Task: estimate the RPBE on rescaled rev-vdW-DF2 geometries result for a single titanium atom substituted into the rhodium lattice 1.8 Å beneath the (100) face (remark: the same calculation in rev-vdW-DF2 missed its lab check on pure metals).
Answer: energy to replace one rhodium atom with titanium using the elemental solids as reservoirs -2.62 eV and ΔE_seg (this site minus the equivalent site at 3.7 Å depth) -0.45 eV

Q: What does HSE06 give for O-substituted wurtzite Al0.75Sc0.25N (anion-site fraction 6.25%) with compensating cation vacancies (cation-site fraction 2.08%) (fully relaxed, single Al35Sc12N45O3 SQS) (remark: the same calculation in r2SCAN+rVV10 missed its lab check)?
A: The thickness-mode electromechanical coupling coefficient kt² is 14.2 %.